Within RPBE, grain boundary diffusion of H along the Σ3(112)[1-10] symmetric tilt boundary of fcc Al (remark: the same calculation in r2SCAN missed its lab check) is found to have a ΔE for moving the solute from its most stable bulk Al site to the segregation site (negative = downhill) of -0.25 eV.